Simulation summary

At the PET-MAD-S 1.6+D3(BJ) (machine-learned potential) level, ZnMoN₂ (P6₃/mmc) shows a mean atomic volume of 9.6 A^3/atom. According to PBEsol, BeHg₄Se₅ (I-4) has a mean atomic volume of 25.8 A^3/atom. According to r²SCAN, B₄N₂AsP (Pm) (3 GPa) (remark: without LO-TO splitting) has a highest Γ-point phonon frequency of 1018 cm-1. At the HSE06 level, Ba₂PdGe (R3m) shows a density of states N(E) averaged over approximately E_F ± 0.2 eV of 0.410 states/eV per atom and an average electron speed at the Fermi level of 4.370 10⁵ m/s. According to LDA, Cs₃KAuCl₃ (P4/mmm) has a mean electronic dielectric constant ε_∞ of 3.074, a direction-averaged n(0) of 1.753 and a Δn (n_e − n_o) of -0.084. At the MACE-MPA-0 (machine-learned potential) level, Mg₃Zn₄O₇ (R3m) shows a C44 of 38.18 GPa, a Poisson's ratio (Voigt–Reuss–Hill average) of 0.338, an isotropic aggregate V_P of 6.540 km s⁻¹, a transverse elastic wave velocity in the polycrystal of 3.236 km s⁻¹ and a Debye temperature from elastic constants of 468.1 K. According to PBEsol, AgAl₆ (C2/m) has a lowest optical phonon frequency at Γ (imaginary shown as negative) of 75.62 cm-1, a λ_e-ph of 0.489 and a mean free path of electrons at 300 K of 12.35 nm. At the HSE06 level, RbCsK₃F₅ (Cm) shows a mean atomic volume of 21.8 A^3/atom.